ordered MgTe0.5Se0.5 (R3m); QSGW with the vertex; bandgap Eg (QSGW + vertex): 3.54 eV; minimum vertical gap Eg,dir at the vertex-corrected QSGW level: 3.54 eV
GaMg2PN4 (I-4); QSGW with the vertex; bandgap Eg (QSGW + vertex): 5.80 eV; minimum vertical gap Eg,dir at the vertex-corrected QSGW level: 6.54 eV
dicalcium germanate (Fd-3m); QSGW with the vertex; bandgap Eg (QSGW + vertex): 6.34 eV; minimum vertical gap Eg,dir at the vertex-corrected QSGW level: 6.34 eV
HgCd5O6 (C2/m); QSGW with the vertex; bandgap Eg (QSGW + vertex): 0.99 eV; minimum vertical gap Eg,dir at the vertex-corrected QSGW level: 1.00 eV